[HISS] interfacial Al dangling bond backed by three N, with F added, in Si3N4 on the polar faces of Al0.25Ga0.75N, 0.7 Å inside Al0.25Ga0.75N from interface 1, where its (0001) metal face meets Si3N4 (remark: one site in one model; shallow levels aren't counted; a lower structure may be missing): thermodynamically stable charge state for all Fermi levels in the Al0.25Ga0.75N gap = 0.00 e